formula, symmetry, case, measured, theory, result
Sc2NiAl3, P-3m1, -, -, PBEsol, bulk modulus 95 GPa
rutile titanium dioxide(001), "P4_2/mnm, #136", 8.8-Å-thick slab, "TiO2 (rutile, P42/mnm): electron affinity 4 eV (single crystal, vacuum-reduced n-type, derived using Au work function 4.9 eV, Au Schottky barrier height)", PBEsol, electron affinity 3.79 eV